Computed values

ordered In0.75Ga0.25Se [Cm, #8], 2D sheet, 2-layer-thick film | DFT-LDA (remark: doubtful) | electron affinity: 4.6 eV
RhPt [P4/mmm], (110) surface, 11.6 Å film | DFT (PBE) (remark: doubtful: it includes the strain energy of another functional's geometry) | surface energy: 2.2 J/m²
GaAlBiAs [I212121] | DFT (PBEsol) | energy of formation: -0.1 eV per atom
Hf2VS3Te3 [Cm] | rev-vdW-DF2 (remark: doubtful) | lattice constant a: 18.84 Å | lattice constant b: 3.621 Å | lattice constant c: 6.333 Å | density: 6.818 g/cm³ | mean distance to the nearest neighbour: 2.566 Å | β of the conventional cell: 90.06 °
As2Se3 [P21/c, #14], 2D sheet, 1 monolayer | PET-OMat-S+D3(BJ) (machine-learned potential) | cleavage energy: 0.4 J/m²
Ru(0001), 4.3-Å-thick slab | r2SCAN+rVV10 | density of states within about 0.2 eV of the Fermi level: 1.233 states/eV per atom
ZrCl3 [P63/mcm, #193], point defect W_Zr, 1 out of 6 | DFT (PBE) (remark: doubtful: it includes the strain energy of another functional's geometry) | substitution energy: 4.9 eV
SnZrO4(001) [I41/amd, #141], 5.2-Å-thick slab | DFT (PBE) | mean distance to the nearest neighbour: 2.041 Å | distance between the film's outermost nuclei: 5.156 Å | shortest distance between two atoms: 1.968 Å